{"formula": "BaSr₂Lu₄O₉", "sg": "R3", "xc": "MACE-MPA-0 (machine-learned potential)", "ΔE_f [eV atom⁻¹]": -3.5}
{"formula": "V₂W₃C₅", "sg": "Amm2", "xc": "DFT-HSE06", "calculated VBM–CBM gap [eV]": 0.0}
{"formula": "InGa₂AlP₄", "sg": "Cm", "xc": "DD-r²SCANH", "calculated VBM–CBM gap [eV]": 2.3}
{"formula": "ordered Ge₀.₂₅Si₀.₇₅", "sg": "P4̄m2", "case": "-1.5% biaxial strain in the (001) plane", "xc": "optPBE-vdW", "volume [Å3/atom]": 21}
{"formula": "TlGeSbI₆", "sg": "P312", "xc": "AM05", "calculated VBM–CBM gap [eV]": 1.5}
{"formula": "ScAg₃As₂O₈", "sg": "C2/m", "case": "+3% uniaxial strain along [010]", "xc": "DFT-r2SCAN", "lattice constant a [angstrom]": 9.011, "lattice parameter b [angstrom]": 5.907, "unit-cell parameter c [angstrom]": 7.151, "mass density [g/cm^3]": 5.660, "mean nearest-neighbor separation [angstrom]": 1.834, "shortest Sc nearest-neighbour distance [angstrom]": 2.090}
{"formula": "Cd2SnSiAs4", "sg": "I-42m", "xc": "DFT-PBEsol", "remark": "without LO-TO splitting", "highest Γ-point phonon frequency [cm⁻¹]": 384}
{"formula": "PbSi₇C₂Ge₆", "sg": "Imm2", "case": "+1.6% uniaxial strain along [001]", "xc": "DFT-PBEsol", "volume [Å3/atom]": 19}
{"formula": "BaAg₂GaGe", "sg": "I4̄m2", "xc": "DFT-r2SCAN", "ΔE_f [eV atom⁻¹]": -0.2}
{"formula": "BaSb₂Al₂O₇", "sg": "R32", "xc": "DFT-HSE06", "calculated VBM–CBM gap [eV]": 4.4}
{"formula": "ZrGe₅O₃", "sg": "P31m", "xc": "SevenNet-0 (machine-learned potential)", "remark": "doubtful: it relaxed to a cell whose proportions differ from the given one's by over 8%; without LO-TO splitting", "highest Γ-point phonon frequency [cm⁻¹]": 527}
{"formula": "Ca₃Sc₂O₆", "sg": "I4/mmm", "xc": "DFT-HSE06", "calculated VBM–CBM gap [eV]": 4.4}
{"formula": "Mn₃BiI₃", "sg": "Pm", "xc": "DFT-r2SCAN", "remark": "not the ground state; doubtful: it relaxed to a cell whose proportions differ from the given one's by over 8%", "lowest Γ-point phonon frequency excluding acoustic modes (imaginary reported as negative) [cm⁻¹]": 21.80}
{"formula": "Cu2ZnCl4", "sg": "P-42m", "xc": "DFT-PBEsol", "ε_s": 6}
{"formula": "YGaN₂", "sg": "P4̄m2", "case": "+1% uniaxial strain along [100], other dimensions held", "xc": "GLLB-SC", "calculated VBM–CBM gap [eV]": 1.5}
{"formula": "ordered Ge₀.₇Sn₀.₃", "sg": "Imm2", "xc": "AM05+SOC", "remark": "doubtful: it includes the strain energy of another functional's geometry", "ΔE_f [eV atom⁻¹]": 0.0}